Computed values

Formula, Symmetry, System, Method, Bulk modulus [GPa]
orthorhombic WTe3, Cmcm, keeping the NbTe3 lattice, rVV10, 35
orthorhombic MgCdS2, Amm2, -, DFT-HSE06, 30
cubic USi3, Pm-3m, -, DFT-PBEsol, 147
tetragonal LaVSe4, I41/a, -, PET-OMAD-S (machine-learned potential), 46